First-principles data

Compound; Space group; Functional; D(E) averaged from about 0.2 eV below to about 0.2 eV above E_F [states/eV per atom]; Largest atomic spin magnetic moment [Bohr magnetons]
hexagonal V-Pd compound VPd3; P63/mmc, #194; OFR2; 0.778; 1.420